Calculated properties

HSE06 + SOC gives holes in BaLaCuSeS2 (Cmcm) a Seebeck coefficient at 300 K (doping 1e+18 per cm³) of 504 μV/K, a Seebeck coefficient at 300 K (doping 1e+19 per cm³) of 312 μV/K, a Seebeck coefficient at 300 K (doping 1e+20 per cm³) of 159 μV/K and a Seebeck coefficient at 300 K (doping 1e+21 per cm³) of 63 μV/K.

r²SCAN predicts that orthorhombic Sr2Au4In5 (Immm) has a quadrupole coupling size (Au) of 173 MHz and a highest NQR line (Au) of 87.0 MHz.

r²SCAN gives tetragonal TbSF (P4/nmm) a hole polaron mass of 0.99 m_e.

r²SCAN + SOC gives tetragonal Fe5IrSi2 (P-4m2) an orbital moments (spins along c, Ir) of -0.008 μB.

r²SCAN+rVV10 gives monoclinic GaAl2Sb3 (Cc) a rms displacement at 298 K (Sb, a) of 0.097 Å, a rms displacement at 298 K (Sb, b) of 0.097 Å and a rms displacement at 298 K (Sb, c) of 0.097 Å.

r²SCAN + SOC predicts that Ni7Cu3 (C2/m) has a magnetic anisotropy constant of 0.061 MJ/m³ and a magnetic anisotropy energy of 0.0058 meV per magnetic atom.

r²SCAN predicts that orthorhombic Pd4Ag (Immm) has a spin wave stiffness of 700 meV Å² and an exchange stiffness of 4.3 pJ/m.

r²SCAN + SOC gives orthorhombic MnFe14Ir (Cmmm) a magnetic anisotropy constant of 0.23 MJ/m³ and a magnetic anisotropy energy of 0.018 meV per magnetic atom.

r²SCAN + SOC predicts that rhombohedral Sb4Se3 (R-3m) (remark: The undoped crystal's own electrons and holes change the coefficient by 10 μV/K or more up to 10²⁰ per cm³ at 300 K, up to 10²⁰ at 600 K and up to 10²⁰ at 900 K, and the second set's often at heavier doping and lower temperature too. Those values, of which some even have their sign reversed, hang on the overlap, and on giving electrons and holes the same relaxation time. r2SCAN can close a real gap. HSE06 gives these bands no gap) has a undoped Seebeck coefficient (900 K) of -7 μV/K.

r²SCAN gives the 189Os Mössbauer resonance in tetragonal RbNaOsO4 (I-4) a quadrupole coupling (Os) of 17.41 mm/s, a field gradient Vzz (Os) of 24.4 ×10²¹ V/m² and a field gradient's asymmetry (Os) of 0.00.

r²SCAN gives SrAl4O7 (Pmn21) (remark: signs depend on the cell's orientation) a second-harmonic coefficient (d31) of -0.21 pm/V.

r²SCAN + SOC predicts that tetragonal SrSnP (P4/nmm) (remark: The undoped crystal's own electrons and holes change the coefficient by 10 μV/K or more up to 10²¹ per cm³ at 300 K, up to 10²¹ at 600 K and up to 10²¹ at 900 K, and the second set's often at heavier doping and lower temperature too. Those values, of which some even have their sign reversed, hang on the overlap, and on giving electrons and holes the same relaxation time. r2SCAN can close a real gap. HSE06 gives these bands no gap) has a undoped Seebeck coefficient (300 K) of -2 μV/K and a undoped Seebeck coefficient (900 K) of -9 μV/K.

r²SCAN predicts that monoclinic Mg8IrPt2 (C2/m) has a field gradient Vzz (Ir) of -9.12 ×10²¹ V/m², a field gradient's asymmetry (Ir) of 0.11, a quadrupole coupling size (Ir) of 180 MHz, a highest NQR line (Ir) of 90.2 MHz, a field gradient Vzz (Pt) of 7.05 ×10²¹ V/m² and a field gradient's asymmetry (Pt) of 0.84.

r²SCAN with hybrid band edges predicts that a-TiO1.22N0.52/GaN (remark: a learned potential made the glass; this method failed a lab check: barrier for electrons) has an electron barrier of 0.073 eV.

r²SCAN+rVV10 predicts that tetragonal NpNBr (P4/nmm) has a formation energy of -1.84 eV per atom.

r²SCAN predicts that the 197Au Mössbauer spectrum of Ba8Ag5Au (I-4) has a quadrupole splitting (Au) of -2.44 mm/s, a field gradient Vzz (Au) of -23.0 ×10²¹ V/m² and a field gradient's asymmetry (Au) of 0.00.

r²SCAN+U gives FrEuBr3 (Cmcm) a Curie Weiss temperature of -0.58 K.

r²SCAN+rVV10 shifted to the HSE06 gap predicts that triclinic C17H16N2S (P-1) has a refractive index at 589 nm (at 46° from c) of 1.62, a refractive index at 589 nm (at 38° from a) of 1.96 and a refractive index at 589 nm (at 43° from b) of 5.92.

r²SCAN gives the 193Ir Mössbauer resonance in tetragonal SrCaLa2Ir (P4/mmm) a quadrupole splitting (Ir) of -5.73 mm/s, a field gradient Vzz (Ir) of -37.2 ×10²¹ V/m² and a field gradient's asymmetry (Ir) of 0.00.

r²SCAN gives tetragonal Ir4Zn2GaGe (P4/mmm) a field gradient Vzz (Ir) of -2.63 ×10²¹ V/m², a field gradient's asymmetry (Ir) of 0.79, a quadrupole coupling size (Ir) of 51.9 MHz and a highest NQR line (Ir) of 28.5 MHz.

r²SCAN predicts that tetragonal NiPt (I4/mmm) has a colour CIELAB (C*) of 4.

r²SCAN predicts that trigonal BaFeIrO6 (P312) has a mean spins by Hirshfeld partitioning (Fe) of 3.33 μB.

r²SCAN with HSE06 band edges gives an Al_Ti center in orthorhombic indium titanate (Pnma) (at the allowed chemical potentials that minimize its formation energy) (remark: further charges may be stable) a formation energy with Fermi level in mid gap of 1.13 eV.

r²SCAN with HSE06 band edges predicts that a Cl_O center in trigonal indium tellurate (P321) (6g position, fractional coordinates 0.22, 0.46, 0.71, growth environment where the defect forms most readily) (remark: further charges may be stable) has a formation energy with Fermi level at valence band top (charge +1) of -0.56 eV.